Calculated properties

CdBr2, atomically thin sheet, with the lattice vectors of CdCl2 by PBE → calculated electronic band gap 3.25 eV
delta′-LiAl3 in Pm-3m, +0.75% [111] uniaxial strain by PBEsol → calculated electronic band gap 0.00 eV